First-principles data

revPBE predicts that Zn2Cd2S3Se (space group No. 156) (with the lattice vectors of Mg2Zn2S3Se) has an electron effective mass of 0.15 m₀.
GGA-PBEsol predicts that AgCr3N (space group No. 115) has a magnetic moment of 0.00 μB per atom.
LDA gives GaAl3Se6 (space group No. 146) an E_form of -0.73 eV atom⁻¹.
GGA-PBEsol gives Sn2HgCdS4 (space group No. 156) a calculated band-gap energy of 0.00 eV.
GGA-PBEsol predicts that HgMgS2 (space group No. 160) (under biaxial strain of -1.5% in the (0001) plane) has an average volume per atom of 23.6 Å3/atom.
LDA gives CdHgS2 (space group P3m1) (+1% uniaxial strain along [0001]) (remark: doubtful: the gap is so narrow that the bands may be crossed or inverted) a calculated minimum vertical band gap of 0.030 eV.
PBE+D3(BJ) predicts that GaTlS2 (space group No. 187) has an a-axis length of 3.779 angstrom, a cell parameter along the c axis of 15.87 angstrom, a ρ of 5.722 g/cc and an average nearest-neighbor distance of 2.484 angstrom. In experiments on GaTlS2 (C2/c), the density is 5.72 g/cm³ (single crystal, 293 K).
GGA-PBE predicts that SnZr2Pb3O9 (space group No. 99) has a calculated band-gap energy of 2.25 eV.
GGA-PBE predicts that rhombohedral perovskite AlBiO3 (under biaxial strain of +1% in the (0001) plane) has a strain energy of 2.672 meV per atom and a mean biaxial stress (tension positive) of 3.671 GPa.
GGA-PBEsol gives AlYO3 (space group No. 167) ((0001) biaxial strain, ε_∥ = +1%, ε_⊥ = 0) an average nearest-neighbor distance of 1.971 angstrom, a distance from aluminum to the closest atom in its first coordination shell of 1.903 angstrom and a largest Al–ligand distance in the first coordination shell of 1.903 angstrom.
MACE-MPA-0 (machine-learned potential) predicts that NiZrGe2 (space group No. 31) (under biaxial strain of -2% in the (010) plane) has a strain energy of 6.596 meV per atom and a mean biaxial stress (tension positive) of -3.264 GPa.
GGA-PBEsol gives VCr2Te4 (space group No. 12) (under biaxial strain of -2% in the (001) plane) a largest Cr–ligand distance in the first coordination shell of 2.947 angstrom and a lattice strain Δd/d_0 of the (001) planes of 1.063 %.